First-principles data

At the MACE-MPA-0+D3(BJ) (machine-learned potential) level, ordered In0.8Ga0.2As0.8Sb0.2 (Cm) shows a Voigt–Reuss–Hill shear modulus of 20.40 GPa, an E_Hill of 54.39 GPa, a polycrystalline Poisson's ratio ν (Hill average) of 0.333, a Vickers hardness predicted by an empirical model of 3.080 GPa, an isotropic aggregate VP of 3.845 km s⁻¹ and a transverse wave speed cT in a polycrystalline solid of 1.923 km s⁻¹.